Computed values

OFR2 gives Al3MgBa (No. 22) an electronic DOS in a window of about ±0.4 eV centered on the Fermi energy of 0.367 states/eV per atom. vdW-DF-C09 gives L12 Pt3Hf an electronic DOS in a window of about ±0.4 eV centered on the Fermi energy of 0.185 states/eV per atom. r2SCAN predicts that AlTaTi2C2 (No. 156) has an electronic DOS in a window of about ±0.4 eV centered on the Fermi energy of 0.313 states/eV per atom. PBEsol gives AuCo2Hf (No. 123) an electronic DOS in a window of about ±0.4 eV centered on the Fermi energy of 0.694 states/eV per atom, a spin polarisation of the electronic states near the Fermi level of -57.51 % and a largest on-site spin moment of 0.534 μB. HSE06 gives LiO3 (Imm2) an electronic DOS in a window of about ±0.4 eV centered on the Fermi energy of 0.133 states/eV per atom. HSEsol gives NiCo2Ba6Ge3 (No. 8) an electronic DOS in a window of about ±0.4 eV centered on the Fermi energy of 0.416 states/eV per atom, a spin polarisation of the electronic states near the Fermi level of 2.71 % and a largest on-site spin moment of 1.947 μB. v2-sregTM gives TiCo3 (R-3m) an electronic DOS in a window of about ±0.4 eV centered on the Fermi energy of 0.923 states/eV per atom, a spin polarisation of the electronic states near the Fermi level of -75.02 % and a largest on-site spin moment of 1.152 μB. LDA gives CdGe2 (R-3m) an electronic DOS in a window of about ±0.4 eV centered on the Fermi energy of 0.321 states/eV per atom and a maximum zone-centre phonon frequency ω_max of the modelled cell of 217.9 cm⁻¹. vdW-DF-cx predicts that ZnPd2Pt (No. 47) has an electronic DOS in a window of about ±0.4 eV centered on the Fermi energy of 0.831 states/eV per atom. LDA gives D019 Al3Ti an electronic DOS in a window of about ±0.4 eV centered on the Fermi energy of 0.596 states/eV per atom. r2SCAN predicts that In3Co4Ge (No. 47) has an electronic DOS in a window of about ±0.4 eV centered on the Fermi energy of 0.543 states/eV per atom, a spin polarisation of the electronic states near the Fermi level of -24.25 %, a maximum zone-centre phonon frequency ω_max of the modelled cell of 255.7 cm⁻¹ and a largest on-site spin moment of 1.033 μB. HSE06 predicts that Ti3P4 (No. 62) has an electronic DOS in a window of about ±0.4 eV centered on the Fermi energy of 0.287 states/eV per atom. LDA predicts that TaW5Li4 (Cmmm) has an electronic DOS in a window of about ±0.4 eV centered on the Fermi energy of 0.839 states/eV per atom. WC predicts that rock-salt HgSe (No. 225) has an electronic DOS in a window of about ±0.4 eV centered on the Fermi energy of 0.499 states/eV per atom. r2SCAN gives AuPdSrSi2 (No. 22) an electronic DOS in a window of about ±0.4 eV centered on the Fermi energy of 0.414 states/eV per atom. r²SCAN+D3(BJ)+SOC predicts that Ga6N3PAs2 (No. 157) has an electronic DOS in a window of about ±0.4 eV centered on the Fermi energy of 0.085 states/eV per atom.